A neutral vacant tantalum site in Ta$_2$N (P$\bar{3}$1m) was studied in RPBE on r²SCAN geometries (remark: not checked against measurements), where its formation energy (against bulk Ta) equals 2.24 eV. CH2C(C)O adsorbed on Mo(111) was studied in RPBE//rev-vdW-DF2 (remark: the same calculation in rev-vdW-DF2 missed its lab check), where its formation energy (against CH4(g), H2O(g) and H2(g)) equals 3.16 eV. Within RPBE//rev-vdW-DF2, CH$_3$C adsorbed on the N/Ti-terminated TiN(100) surface (remark: the same calculation in rev-vdW-DF2 missed its lab check) is found to have a formation energy (against CH4(g) and H2(g)) of 3.68 eV. CH$_2$C(O)CHNCHO/Cu(111) was studied in optB88-vdW//rev-vdW-DF2 (remark: the same calculation in rev-vdW-DF2 missed its lab check), where its formation energy (against CH4(g), H2O(g), NH3(g) and H2(g)) equals 5.91 eV. the cyclo-CCH(O)CH$_2$CH$_2$CCHCH$_2$CH$_2$ adsorption structure on Ir(111) was studied in RPBE//rev-vdW-DF2 (remark: the same calculation in rev-vdW-DF2 missed its lab check), where its formation energy (against H2O(g), CH4(g) and H2(g)) equals 10.31 eV. RuCl₂(CO) adsorbed on the Ru(0001) surface precovered with 4.9 × 10^14 I atoms/cm² (supercell area of 1.02 nm²) was studied in optB88-vdW//rev-vdW-DF2 (remark: the same calculation in rev-vdW-DF2 missed its lab check on clean surfaces), where its formation energy (against Ru(s), CH4(g), H2O(g), HCl(g) and H2(g)) equals -0.12 eV. the SiH$_3$ adsorbate on the Ni/Si-terminated NiSi(111) slab with a pre-existing Si adlayer of 2.6 atoms nm⁻² (simulation cell of 1.16 nm² in the surface plane) was studied in rev-vdW-DF2 (remark: this method missed its lab check on clean surfaces), where its formation energy (against SiH4(g) and H2(g)) equals -0.63 eV and its change in adsorption energy from the clean surface (positive if weaker) equals 0.25 eV. an O vacancy holding two H in amorphous In-Ga-Zn oxide (In:Ga:Zn = 5:1:3) (mean over sites, Fermi level at the conduction band minimum, against ½O2 and ½H2) was studied in HSE (remark: a learned potential made the glass; not checked against measurements), where its formation energy (charge +2) equals 1.70 eV and its formation energy (charge 0) equals 3.60 eV.